Relaxed structures from a DFT study of randomly placed Mg atoms on Al sites in NiAl (Pm-3m); 25.0 per 100 lattice sites, or 50% of the Al sites

They can include metastable forms, forms that only their symmetry keeps from distorting, and reference structures, such as a clean host or a free molecule. Many lattices were held, and may come from another functional. Learned potentials proposed many of the starting structures, and made any amorphous part.

A periodic cell (53 Al, 53 Mg and 106 Ni atoms), relaxed in PBEsol with the lattice free:
212
Lattice="-0.0049 -11.6681 5.8533 2.9654 -5.8458 -11.7325 14.7561 2.9187 2.9175" pbc="T T T"
Mg 4.388 -7.316 -10.268
Ni 2.963 -11.633 -8.755
Ni 5.856 -8.785 -8.772
Ni 8.762 -5.937 -8.772
Ni 2.992 -8.854 -8.687
Ni 5.88 -5.95 -8.692
Ni 11.755 -5.805 -8.726
Ni 3.022 -5.883 -8.621
Al 4.423 -13.117 -7.361
Mg 13.376 -4.414 -7.363
Al 4.437 -10.247 -7.294
Mg 7.353 -10.233 -7.28
Al 10.264 -10.227 -7.317
Al 4.419 -7.332 -7.322
Al 7.362 -7.341 -7.296
Mg 10.305 -7.335 -7.338
Mg 13.338 -7.324 -7.321
Al 4.451 -4.368 -7.331
Mg 7.363 -4.399 -7.336
Al 10.287 -4.37 -7.344
Mg 16.317 -4.376 -7.337
Ni 2.95 -14.552 -5.991
Ni 5.842 -14.546 -5.941
Ni 2.907 -11.695 -5.911
Ni 5.829 -11.743 -5.9
Ni 2.951 -8.738 -5.875
Ni 5.784 -8.69 -5.914
Ni 3.044 -5.896 -5.867
Ni 5.82 -5.845 -5.863
Ni 8.84 -5.845 -5.872
Ni 11.704 -5.846 -5.905
Ni 3.088 -2.876 -5.908
Ni 8.765 -2.931 -5.878
Ni 11.855 -2.95 -5.909
Ni 8.94 -11.721 -5.798
Ni 11.687 -11.623 -5.829
Ni 11.711 -8.871 -5.792
Ni 8.909 -8.771 -5.838
Ni 14.959 -8.796 -5.828
Ni 14.976 -5.913 -5.816
Ni 14.799 -2.952 -5.774
Ni 5.879 -2.907 -5.835
Mg 1.469 -4.363 -4.452
Al 13.289 -1.506 -4.458
Mg 4.414 -16.063 -4.39
Mg 7.323 -16.048 -4.413
Mg 4.402 -13.156 -4.396
Al 7.334 -13.144 -4.426
Al 10.362 -13.124 -4.362
Mg 13.313 -13.119 -4.431
Mg 4.417 -10.25 -4.371
Mg 7.325 -10.206 -4.382
Al 10.276 -10.233 -4.376
Al 13.331 -10.201 -4.438
Al 16.302 -10.2 -4.421
Al 4.418 -7.279 -4.413
Mg 7.372 -7.297 -4.404
Al 10.327 -7.29 -4.424
Mg 13.306 -7.321 -4.426
Al 16.289 -7.327 -4.372
Mg 13.289 -4.46 -4.408
Al 4.405 -4.364 -4.433
Al 7.387 -4.41 -4.42
Al 16.272 -4.374 -4.391
Mg 10.331 -4.348 -4.426
Mg 10.342 -1.462 -4.435
Mg 16.254 -1.435 -4.398
Ni 14.93 -14.61 -3.076
Ni 5.938 -2.976 -3.096
Ni 8.822 -11.759 -3.017
Ni 11.83 -11.574 -3.041
Ni 14.848 -11.546 -2.999
Ni 11.759 -8.813 -3
Ni 8.976 -8.708 -2.975
Ni 2.948 -8.649 -3.024
Ni 2.97 -5.846 -3.02
Ni 5.847 -5.777 -3.007
Ni 2.917 -2.921 -2.983
Ni 14.765 -2.93 -2.981
Ni 11.719 -14.621 -2.946
Ni 8.836 -14.504 -2.943
Ni 2.857 -11.775 -2.911
Ni 5.955 -11.817 -2.876
Ni 14.892 -8.832 -2.947
Ni 5.771 -8.625 -2.931
Ni 11.657 -5.913 -2.926
Ni 14.985 -5.869 -2.949
Ni 8.897 -5.787 -2.916
Ni 8.811 -2.967 -2.915
Ni 11.834 -2.837 -2.898
Ni 2.961 -14.501 -2.82
Ni 5.904 -14.513 -2.837
Al 4.456 -13.116 -1.464
Mg 10.351 -13.098 -1.45
Mg 13.339 -13.133 -1.529
Mg 16.28 -13.129 -1.469
Mg 10.322 -10.251 -1.457
Mg 1.51 -10.183 -1.46
Mg 4.425 -10.221 -1.473
Mg 7.349 -10.175 -1.481
Al 13.296 -10.205 -1.535
Al 16.262 -10.244 -1.473
Mg 1.471 -7.266 -1.474
Mg 7.369 -7.269 -1.483
Al 10.34 -7.335 -1.46
Mg 13.31 -7.321 -1.538
Al 16.275 -7.321 -1.456
Al 4.401 -7.232 -1.485
Al 1.5 -4.402 -1.503
Al 7.314 -4.373 -1.492
Mg 13.312 -4.417 -1.539
Mg 4.394 -4.348 -1.512
Al 10.402 -4.346 -1.527
Al 16.237 -4.35 -1.505
Al 1.459 -1.519 -1.498
Mg 4.422 -1.49 -1.503
Mg 7.331 -1.485 -1.476
Al 13.323 -1.46 -1.528
Al 10.35 -1.442 -1.517
Al 7.411 -13.127 -1.448
Ni 8.943 -5.742 -0.2
Ni 8.93 -2.977 -0.188
Ni 2.989 -11.817 -0.055
Ni 11.815 -5.835 -0.06
Ni 14.796 -5.838 -0.059
Ni 11.871 -2.891 -0.096
Ni 2.874 -0.07 -0.071
Ni 8.918 -0.075 -0.081
Ni 5.939 -11.798 0.037
Ni 11.933 -11.584 0.047
Ni 14.724 -11.548 0.005
Ni 8.905 -8.786 0.032
Ni 11.852 -8.781 0.006
Ni 14.777 -8.813 -0.041
Ni 3.058 -8.615 0
Ni 5.815 -8.639 0.039
Ni 2.959 -5.766 0.035
Ni 5.775 -5.79 -0.007
Ni 2.87 -2.969 0.032
Ni 14.735 -2.891 -0.034
Ni 11.903 -0.12 -0.025
Ni 8.743 -11.653 0.083
Ni 5.791 -2.968 0.072
Ni 5.794 -0.114 0.086
Ni 14.724 -0.083 0.07
Al 7.406 -13.178 1.45
Mg 1.406 -13.146 1.419
Mg 1.472 -10.208 1.417
Al 7.34 -10.172 1.432
Al 13.28 -10.178 1.429
Mg 1.439 -7.282 1.437
Al 13.297 -7.263 1.367
Mg 7.417 -7.215 1.409
Mg 7.398 -4.369 1.42
Al 13.304 -4.378 1.381
Al 13.297 -1.516 1.406
Mg 10.349 1.446 1.436
Al 13.317 1.411 1.423
Al 4.399 -13.142 1.47
Mg 4.395 -10.22 1.46
Al 10.341 -10.201 1.466
Al 16.199 -10.215 1.477
Al 4.401 -7.234 1.497
Mg 10.327 -7.242 1.474
Al 1.441 -4.375 1.467
Al 4.375 -4.372 1.496
Mg 10.357 -4.367 1.484
Al 4.345 -1.489 1.487
Mg 7.4 -1.509 1.466
Mg 10.327 -1.5 1.496
Mg 7.332 1.415 1.453
Ni 5.95 -11.741 2.75
Ni 8.841 -11.658 2.839
Ni 11.862 -11.704 2.845
Ni 14.628 -11.674 2.781
Ni 5.943 -8.664 2.839
Ni 11.918 -8.714 2.819
Ni 14.662 -8.726 2.796
Ni 14.773 -0.109 2.818
Ni 2.864 -11.738 2.947
Ni 8.792 -8.773 2.885
Ni 2.868 -5.78 2.904
Ni 5.885 -5.801 2.914
Ni 12.007 -5.815 2.914
Ni 14.618 -5.827 2.881
Ni 5.775 -2.945 2.934
Ni 12.028 -2.929 2.927
Ni 14.708 -2.841 2.891
Ni 12.011 -0.078 2.871
Ni 2.888 -8.691 2.953
Ni 8.798 -3.012 3.042
Ni 8.753 -5.786 3.068
Al 1.502 -10.192 4.372
Mg 4.445 -10.214 4.375
Mg 7.319 -10.234 4.393
Mg 10.362 -10.178 4.377
Mg 13.294 -10.212 4.377
Mg 4.428 -7.272 4.381
Al 7.352 -7.279 4.376
Mg 10.365 -7.276 4.396
Al 13.32 -7.295 4.378
Mg 10.396 -4.378 4.43
Al 13.347 -4.362 4.392
Al 13.341 -1.458 4.407
Ni 8.732 -8.657 5.85
Ni 11.986 -8.681 5.902
Ni 14.737 -8.699 5.942
Ni 5.927 -8.602 5.925
Ni 11.988 -5.777 5.893
Ni 14.721 -5.825 5.905
Al 13.309 -7.247 7.329
Ni 14.778 -8.749 8.585

A periodic cell (53 Al, 53 Mg and 106 Ni atoms), relaxed in PBEsol with the lattice free:
212
Lattice="-2.9468 5.8723 -11.7397 2.9436 -11.7506 -5.8721 -14.654 -2.9166 -0.0103" pbc="T T T"
Ni -0.029 -5.805 -17.563
Mg -7.353 -7.354 -16.185
Mg -13.091 -7.332 -16.168
Mg -10.246 -7.324 -16.182
Al -4.414 -7.337 -16.192
Al -7.369 -4.451 -16.161
Mg -4.468 -4.417 -16.188
Al -1.491 -4.412 -16.152
Ni -0.041 -5.821 -14.774
Ni -8.788 -2.861 -14.783
Ni -14.649 -5.884 -14.697
Ni -8.802 -5.895 -14.675
Ni -5.813 -5.906 -14.71
Ni -3.047 -5.887 -14.694
Ni -2.963 -3.083 -14.67
Ni -5.947 -3.011 -14.742
Ni -14.641 -2.864 -14.688
Ni -11.682 -2.868 -14.679
Ni -8.835 -8.864 -14.628
Ni -11.581 -8.816 -14.559
Ni -11.682 -5.874 -14.543
Al -7.388 1.464 -13.251
Mg -13.202 -10.284 -13.24
Al -10.232 -10.31 -13.162
Mg -13.184 -7.357 -13.199
Mg -7.31 -7.359 -13.223
Al -10.224 -7.337 -13.161
Al -4.424 -7.349 -13.237
Mg -1.45 -7.347 -13.228
Mg -1.453 -4.458 -13.186
Al -13.205 -4.404 -13.219
Mg -10.225 -4.377 -13.192
Mg -7.346 -4.437 -13.214
Al -4.461 -4.423 -13.209
Al -16.079 -1.46 -13.229
Mg -13.148 -1.489 -13.202
Al -10.228 -1.472 -13.211
Mg -7.319 -1.48 -13.205
Mg -4.42 -1.473 -13.223
Mg -1.493 -1.478 -13.208
Al -4.471 1.485 -13.224
Ni -14.543 2.948 -11.917
Ni -11.73 2.933 -11.895
Ni -3.007 -8.733 -11.793
Ni -2.969 -3.072 -11.765
Ni -14.638 -0.073 -11.779
Ni -11.707 0.017 -11.78
Ni -2.96 0.179 -11.776
Ni -2.937 2.779 -11.764
Ni -5.981 2.89 -11.789
Ni -8.759 2.955 -11.805
Ni 0.032 -8.858 -11.693
Ni -11.716 -8.83 -11.722
Ni -8.757 -8.806 -11.719
Ni -14.58 -5.873 -11.661
Ni -8.783 -5.899 -11.651
Ni -5.83 -5.937 -11.673
Ni -3.053 -5.892 -11.745
Ni -11.753 -5.82 -11.698
Ni -11.746 -2.989 -11.701
Ni -5.93 -3.011 -11.694
Ni -14.607 -2.899 -11.721
Ni -8.774 0.047 -11.744
Ni -5.932 0.145 -11.741
Ni -5.846 -8.7 -11.628
Ni 0.06 -5.838 -11.583
Ni -8.779 -2.94 -11.649
Al -13.208 -10.276 -10.27
Al -7.283 -10.235 -10.263
Al -7.342 -7.345 -10.252
Mg -1.491 -7.34 -10.257
Al -7.325 -4.45 -10.281
Al -13.217 -4.392 -10.281
Al -10.238 -4.419 -10.286
Al -1.494 -4.413 -10.282
Al -13.159 -1.466 -10.279
Mg -4.403 -1.457 -10.311
Mg -1.519 -1.457 -10.312
Al -16.089 -1.447 -10.295
Mg -10.277 -1.446 -10.29
Al -7.337 -1.434 -10.309
Mg -16.109 1.485 -10.304
Mg -13.199 1.501 -10.342
Al -10.288 1.514 -10.315
Al -7.361 1.511 -10.328
Al -4.447 1.486 -10.303
Mg -4.439 4.391 -10.312
Mg -4.385 -10.261 -10.244
Mg -10.212 -10.249 -10.235
Mg -10.255 -7.351 -10.244
Al -13.147 -7.308 -10.247
Al -4.377 -7.334 -10.225
Mg -4.416 -4.403 -10.216
Ni -8.758 0.088 -8.987
Ni -11.73 -11.72 -8.889
Ni -11.721 -5.755 -8.886
Ni -0.005 -5.769 -8.868
Ni -11.71 -3.029 -8.898
Ni -8.789 -3.016 -8.899
Ni -14.648 -2.927 -8.9
Ni -6.011 -2.912 -8.921
Ni -14.573 -0.025 -8.868
Ni -11.771 0.082 -8.872
Ni -5.907 0.108 -8.922
Ni -2.994 2.8 -8.882
Ni -8.731 2.945 -8.928
Ni -5.944 2.906 -8.86
Ni -5.864 -11.761 -8.775
Ni -8.671 -11.701 -8.803
Ni -11.788 -8.854 -8.845
Ni 0.026 -8.856 -8.831
Ni -5.914 -5.98 -8.818
Ni -2.937 -5.854 -8.759
Ni -8.737 -5.826 -8.818
Ni -2.803 -2.971 -8.756
Ni -0.051 -2.955 -8.842
Ni -2.954 0.108 -8.83
Ni -8.633 -8.829 -8.744
Ni -3.03 -8.773 -8.682
Ni -5.875 -8.74 -8.743
Mg -10.232 -13.188 -7.388
Al -4.402 -10.277 -7.365
Mg 1.471 -10.294 -7.352
Al -10.272 -10.246 -7.351
Al -7.265 -10.243 -7.352
Al -1.495 -10.247 -7.355
Mg -10.259 -7.328 -7.381
Mg -4.416 -1.456 -7.395
Mg -10.25 -1.448 -7.376
Mg -13.163 -7.285 -7.329
Al -7.322 -7.298 -7.311
Al -4.393 -7.286 -7.325
Mg -1.445 -7.323 -7.296
Mg 1.438 -7.323 -7.301
Mg -13.197 -4.384 -7.299
Al -10.245 -4.388 -7.33
Mg -7.324 -4.373 -7.283
Mg -4.458 -4.358 -7.331
Al -1.477 -4.406 -7.33
Mg -13.146 -1.473 -7.324
Mg -7.369 -1.441 -7.341
Al -1.463 -1.441 -7.331
Mg -10.222 1.46 -7.334
Mg -7.368 1.461 -7.31
Al -4.447 1.485 -7.331
Mg -1.445 1.476 -7.347
Ni -8.714 -11.671 -6.065
Ni -2.955 -11.76 -5.986
Ni -5.797 -11.702 -6.029
Ni -11.701 -11.733 -5.87
Ni -0.102 -11.748 -5.905
Ni -0.005 -8.925 -5.869
Ni -8.725 -8.773 -5.942
Ni -5.812 -8.764 -5.921
Ni -3.072 -8.846 -5.916
Ni -2.962 0.022 -5.875
Ni -11.658 -8.763 -5.818
Ni -5.814 -5.988 -5.809
Ni -11.597 -5.859 -5.774
Ni -8.817 -5.914 -5.832
Ni -2.991 -5.804 -5.824
Ni -0.06 -5.701 -5.793
Ni -0.112 -3.007 -5.842
Ni -14.708 -2.869 -5.81
Ni -11.601 -2.938 -5.76
Ni -8.879 -2.909 -5.75
Ni -2.92 -2.942 -5.836
Ni -14.642 0.02 -5.776
Ni -11.693 0.029 -5.76
Ni -5.837 -0.041 -5.819
Ni -5.825 -2.832 -5.723
Ni -8.837 -0.03 -5.696
Mg -10.195 -10.287 -4.4
Mg -7.301 -10.29 -4.429
Al -10.211 -7.375 -4.413
Al -4.352 -7.353 -4.408
Al -13.148 -7.31 -4.421
Al -7.322 -7.348 -4.423
Mg -1.468 -7.343 -4.389
Mg 1.433 -7.337 -4.385
Mg -13.191 -4.406 -4.392
Al -10.217 -4.427 -4.372
Mg -7.312 -4.397 -4.394
Al -4.437 -4.379 -4.416
Al -1.527 -4.379 -4.383
Al -7.331 -1.451 -4.378
Mg -1.489 -1.459 -4.366
Al -13.148 -1.449 -4.413
Al -10.262 -1.425 -4.379
Al -4.374 -1.43 -4.4
Mg -4.464 1.507 -4.399
Al -1.503 1.473 -4.403
Ni -14.649 -2.797 -3.051
Ni -11.648 -5.927 -2.979
Ni -8.798 -5.942 -2.987
Ni -5.808 -5.941 -3.002
Ni -2.997 -5.748 -2.984
Ni -11.583 -2.893 -2.98
Ni -8.855 -2.856 -2.954
Ni -0.012 -5.694 -2.932
Ni -0.001 -3.099 -2.931
Ni -3.038 -2.982 -2.931
Ni -5.788 -2.832 -2.938
Ni -5.872 -0.061 -2.857
Ni -3.052 0.021 -2.923
Mg -13.198 -4.391 -1.502
Al -10.233 -4.441 -1.527
Mg -7.305 -4.417 -1.533
Al -7.33 -1.485 -1.503
Al -4.388 -1.456 -1.472
Mg -1.451 -1.468 -1.483
Al -10.228 -1.436 -1.493

A periodic cell (53 Al, 53 Mg and 106 Ni atoms), relaxed in PBEsol with the lattice free:
212
Lattice="0.0039 -5.9053 11.6991 -8.7638 8.8396 5.8373 -11.6934 -8.8454 -2.9224" pbc="T T T"
Mg -13.109 -7.365 -1.419
Mg -10.255 -7.379 -1.44
Ni -11.646 -9.031 -0.015
Ni -14.634 -5.891 -0.007
Ni -8.902 -5.75 0.003
Ni -8.808 -2.914 -0.044
Ni -5.871 -2.916 0.02
Ni -11.664 -5.712 0.059
Mg -16.12 -4.393 1.431
Al -13.225 -4.415 1.447
Al -4.352 -4.424 1.449
Mg -4.359 -1.512 1.442
Mg -13.142 -7.388 1.48
Mg -10.244 -7.393 1.453
Al -10.203 -4.373 1.48
Mg -7.278 -4.442 1.454
Mg -13.173 -1.459 1.467
Mg -10.264 -1.473 1.481
Al -7.306 -1.483 1.451
Al -1.464 -1.5 1.494
Al -4.377 1.454 1.451
Ni -11.729 -3.059 2.829
Ni -11.644 -5.801 2.877
Ni -8.699 -2.969 2.886
Ni -5.79 -0.063 2.852
Ni -2.959 -0.059 2.886
Ni -8.744 -0.03 2.919
Ni -5.838 2.941 2.886
Ni -8.786 2.977 2.942
Ni -11.595 -8.965 3.034
Ni -8.816 -8.902 2.986
Ni -8.791 -5.858 3.002
Ni -14.686 -5.825 2.977
Ni -5.795 -5.836 3.044
Ni -17.555 -2.956 3.012
Ni -14.667 -3.007 2.988
Ni -5.798 -2.991 2.966
Ni -2.947 -2.998 2.978
Ni -17.488 -0.069 3.004
Ni -14.635 0.075 2.961
Ni -11.73 0.134 2.979
Al -10.258 -7.345 4.343
Al -10.209 -10.384 4.413
Al -13.171 -10.332 4.411
Mg -13.132 -7.359 4.365
Al -7.327 -7.35 4.359
Al -16.118 -4.419 4.42
Mg -13.145 -4.424 4.448
Mg -10.218 -4.364 4.427
Al -7.324 -4.401 4.408
Al -4.366 -4.391 4.388
Al -19.003 -1.506 4.363
Al -16.062 -1.509 4.387
Mg -13.127 -1.488 4.409
Mg -10.236 -1.481 4.395
Mg -7.275 -1.463 4.408
Al -4.383 -1.476 4.414
Mg -1.487 -1.477 4.444
Mg -16.126 1.513 4.425
Al -13.155 1.457 4.421
Al -10.186 1.458 4.376
Mg -7.274 1.451 4.378
Mg -4.384 1.453 4.398
Mg -13.113 4.424 4.351
Mg -10.207 4.398 4.395
Al -7.295 4.422 4.377
Ni -8.773 -5.995 5.748
Ni -5.791 -5.851 5.724
Ni -11.689 -11.815 5.783
Ni -11.568 -8.896 5.786
Ni -14.676 -8.77 5.79
Ni -8.868 -8.805 5.771
Ni -14.716 -5.898 5.847
Ni -5.806 -3.008 5.835
Ni -14.691 -0.055 5.82
Ni -8.752 2.852 5.842
Ni -14.497 2.955 5.836
Ni -8.76 5.974 5.832
Ni -11.618 -5.933 5.896
Ni -14.711 -2.953 5.884
Ni -2.925 -3.045 5.873
Ni -17.563 -2.893 5.873
Ni -8.704 -2.871 5.94
Ni -17.551 -0.202 5.852
Ni -2.988 -0.052 5.939
Ni -11.583 0.095 5.885
Ni -11.668 2.854 5.851
Ni -5.854 2.962 5.928
Ni -11.593 5.93 5.874
Ni -8.841 8.736 5.853
Ni -11.668 -2.954 6.007
Ni -8.777 0.036 5.984
Ni -5.838 -0.007 5.98
Mg -13.179 -10.296 7.283
Al -10.216 -10.322 7.276
Al -16.098 -7.361 7.289
Mg -13.143 -7.373 7.285
Al -10.218 -7.395 7.281
Mg -7.305 -7.366 7.298
Mg -4.35 -7.348 7.304
Al -13.159 -4.458 7.31
Mg -10.151 -4.473 7.333
Mg -7.304 -4.474 7.316
Al -4.39 -4.455 7.323
Mg -16.136 -4.449 7.311
Al -1.442 -4.429 7.28
Mg -13.159 -1.446 7.345
Al -10.223 -1.446 7.332
Mg -16.118 1.496 7.294
Mg -13.171 1.466 7.336
Al -10.201 1.517 7.339
Al -7.307 1.493 7.313
Al -4.401 1.494 7.31
Mg -10.203 4.408 7.325
Mg -7.34 4.416 7.327
Al -18.992 -1.504 7.352
Al -16.082 -1.479 7.351
Al -7.279 -1.474 7.35
Mg -4.389 -1.532 7.357
Ni -11.645 -11.744 8.696
Ni -8.836 -11.75 8.715
Ni -2.859 -3.1 8.739
Ni -14.671 -3.027 8.71
Ni -11.62 -3.016 8.709
Ni -11.584 -8.815 8.773
Ni -8.871 -8.815 8.802
Ni -5.871 -8.786 8.806
Ni -14.678 -8.672 8.787
Ni -11.63 -5.969 8.79
Ni -17.601 -5.927 8.787
Ni -14.671 -5.938 8.787
Ni -5.786 -5.886 8.832
Ni -2.84 -5.782 8.808
Ni -20.417 -3.002 8.815
Ni -17.616 -2.983 8.781
Ni -5.855 -2.99 8.795
Ni -8.752 -2.846 8.769
Ni -14.692 0.051 8.824
Ni -11.58 0.12 8.773
Ni -8.721 0.062 8.76
Ni -5.928 0.087 8.781
Ni -5.877 2.879 8.782
Ni -8.725 5.928 8.845
Ni -8.856 -6.062 8.87
Ni -8.754 2.888 8.861
Ni -11.677 2.969 8.85
Mg -13.183 -10.322 10.163
Al -10.246 -10.318 10.199
Mg -7.292 -10.341 10.209
Al -16.109 -7.368 10.224
Al -13.149 -7.372 10.212
Al -7.278 -7.406 10.232
Mg -4.312 -7.394 10.225
Al -19.004 -4.451 10.222
Mg -7.349 -4.458 10.212
Al -4.374 -4.461 10.217
Al -16.09 -4.43 10.198
Mg -13.141 -4.431 10.181
Al -10.212 -4.438 10.217
Mg -13.148 -1.504 10.222
Mg -10.244 -1.458 10.214
Al -7.276 -1.478 10.225
Mg -4.368 -1.463 10.225
Al -13.114 1.471 10.212
Al -10.211 1.505 10.243
Al -7.318 1.499 10.232
Al -10.192 4.44 10.226
Al -7.307 4.422 10.224
Al -10.275 -7.417 10.262
Al -1.396 -4.427 10.253
Mg -16.062 -1.524 10.251
Ni -14.591 -8.791 11.611
Ni -8.776 -6.044 11.595
Ni -17.506 -5.874 11.551
Ni -14.664 -5.878 11.624
Ni -11.697 -5.918 11.593
Ni -2.947 -3.126 11.631
Ni -5.792 -3.044 11.613
Ni -8.809 -2.91 11.614
Ni -8.718 0.049 11.619
Ni -14.607 0.123 11.571
Ni -11.633 0.061 11.631
Ni -5.903 0.14 11.629
Ni -11.677 3.044 11.603
Ni -8.726 2.999 11.647
Ni -11.689 -8.889 11.654
Ni -5.826 -5.937 11.673
Ni -2.841 -5.878 11.67
Ni -14.658 -3.144 11.741
Ni -17.575 -3.035 11.66
Ni -11.633 -3.034 11.72
Mg -16.078 -7.384 13.149
Al -13.133 -4.483 13.121
Mg -10.177 -4.473 13.126
Mg -7.309 -4.453 13.123
Mg -16.06 -1.472 13.125
Mg -13.147 -1.474 13.121
Al -10.221 -1.492 13.125
Mg -7.304 -1.502 13.097
Mg -4.388 -1.48 13.094
Mg -10.207 1.496 13.118
Al -7.335 1.485 13.143
Mg -18.992 -4.489 13.163
Al -16.121 -4.472 13.173
Ni -5.903 0.04 14.519
Ni -14.555 -3.114 14.554
Ni -11.67 -3.062 14.59
Ni -11.552 -0.021 14.582
Ni -8.75 -0.022 14.587
Ni -8.8 2.99 14.555
Al -10.204 1.462 16.044
Mg -7.284 1.475 16.051
